Task: estimate the transition-state theory on r2SCAN+rVV10 result for the reaction [C4H4N]* + Hf(NMe2)4 → NMe2* + [C4H4N]Hf(NMe2)3 (Hf(NMe2)4 = tetrakis(dimethylamido)hafnium) at a full inhibitor layer of pyrrole (bound by pyrrole + OH* → C4H4N* + H2O; 3.3 per nm²), less one molecule per cell, on a-HfO₂ with a surface OH coverage of 6.7 per nm² (A = 1.19 nm², P = 10 Pa) (remark: not checked against measurements; from a constrained structure, not a true saddle; one patch of a glass that a learned potential made; the products lie above the transition state; with estimated vibrations).
Answer: log10 of the prefactor of the reaction from the adsorbed state in s⁻¹ (250 °C) 8.9 and log10 of the rate constant of the reaction from the adsorbed state in s⁻¹ (250 °C) 2.2

Q: What does transition-state theory on r2SCAN+rVV10 give for the reaction Ru(PhEt)(Et-chd) → Ru(Et-chd)* + PhEt* (Ru(PhEt)(Et-chd) = (1-ethyl-1,4-cyclohexadiene)(ethylbenzene)ruthenium) at a full inhibitor layer of butanethiol (bound by BuSH → C4H9S* + ½ H2; 6.1 per nm²), less one molecule per cell, on bare Cu(111) surface (A = 1.48 nm², P = 10 Pa) (remark: not checked against measurements; a surface atom is drawn up, over an unknown barrier; from a constrained structure, not a true saddle; the inhibitors move aside, over an unknown barrier; with estimated vibrations)?
A: The log10 of the prefactor of the reaction from the adsorbed state in s⁻¹ (250 °C) is 14.0 and the log10 of the rate constant of the reaction from the adsorbed state in s⁻¹ (250 °C) is -21.9.

Task: estimate the transition-state theory on r2SCAN+rVV10 result for the reaction [C7H5O2]* + HfCl4 → Cl* + [C7H5O2]HfCl3* at a full inhibitor layer of benzoic acid (bound by PhCOOH → C7H5O2* + ½ H2; 2.0 per nm²) on bare W(110) surface (A = 1.48 nm², P = 10 Pa) (remark: not checked against measurements; a higher saddle may lie on the way; from a constrained structure, not a true saddle; the constraint may raise the top; with estimated vibrations).
Answer: log10 of the prefactor of the reaction from the adsorbed state in s⁻¹ (250 °C) 13.1 and log10 of the rate constant of the reaction from the adsorbed state in s⁻¹ (250 °C) 7.4

Task: estimate the transition-state theory on r2SCAN+rVV10 result for the reaction O-H* + Ru(dmbd)(CO)3 → O-Ru(CO)3(dmbd·H)* (Ru(dmbd)(CO)3 = tricarbonyl(2,3-dimethylbutadiene)ruthenium) on 4H-SiC(0001), with one OH on each top Si atom (0.98 nm² cell, gas at 10 Pa) (remark: this method missed its lab check on sticking probabilities; on the hexagonally stacked one of this polytype's two terraces; with estimated vibrations).
Answer: log10 of the prefactor of the reaction from the adsorbed state in s⁻¹ (250 °C) 11.1 and log10 of the rate constant of the reaction from the adsorbed state in s⁻¹ (250 °C) -8.8

Q: What does transition-state theory on r2SCAN+rVV10 give for the reaction [C4H9S]* + MoO2Cl2 → Cl* + [C4H9S]MoO2Cl at a full inhibitor layer of butanethiol (bound by BuSH → C4H9S* + ½ H2; 5.9 per nm²) on bare Mo(110) (1.54 nm² cell, gas at 10 Pa) (remark: not checked against measurements; from a constrained structure, not a true saddle; the adsorbed precursor is ionized, so this holds only at about one per cell; the top may be a constrained point on the way into the layer; with estimated vibrations)?
A: The log10 of the prefactor of the reaction from the adsorbed state in s⁻¹ (400 °C) is 12.2.

Task: estimate the transition-state theory on r2SCAN+rVV10 result for the reaction Ir(MeCp)(chd) → Ir(MeCp)* + chd* (Ir(MeCp)(chd) = (1,3-cyclohexadiene)(methylcyclopentadienyl)iridium) on bare Ru(0001) surface (A = 1.01 nm², P = 10 Pa) (remark: this method missed its lab check on sticking probabilities; crowded by its periodic images; the adsorbed molecule has a nearly broken bond; the saddle covers only part of the step; with estimated vibrations).
Answer: log10 of the prefactor of the reaction from the adsorbed state in s⁻¹ (250 °C) 14.2 and log10 of the rate constant of the reaction from the adsorbed state in s⁻¹ (250 °C) -1.5

Q: What does transition-state theory on r2SCAN+rVV10 give for the reaction HfCl4 → HfCl3* + Cl* at a full inhibitor layer of 3-hexyne (bound by hexyne + H* → C6H11*; 2.8 per nm²), less one molecule per cell, on model of the native oxide film on cobalt, wurtzite CoO(0001) with bridging OH at a surface density of 5.7 nm⁻² (A = 1.40 nm², P = 10 Pa) (remark: not checked against measurements; with estimated vibrations)?
A: The log10 of the prefactor of the reaction from the adsorbed state in s⁻¹ (250 °C) is 13.1 and the log10 of the rate constant of the reaction from the adsorbed state in s⁻¹ (250 °C) is 10.2.

Task: estimate the transition-state theory on r2SCAN+rVV10 result for the reaction ZnEt2 → ZnEt* + Et* (ZnEt2 = diethylzinc) at a full inhibitor layer of aniline (bound by aniline → C6H6N* + ½ H2; 4.5 per nm²) on clean TiN(100) surface (A = 1.78 nm², P = 10 Pa) (remark: not checked against measurements; with estimated vibrations).
Answer: log10 of the prefactor of the reaction from the adsorbed state in s⁻¹ (250 °C) 13.3 and log10 of the rate constant of the reaction from the adsorbed state in s⁻¹ (250 °C) -3.1